{"compound": "BaSnS3", "space_group": "R-3c", "method": "revTPSS", "volume [Å³ per atom]": 25.4}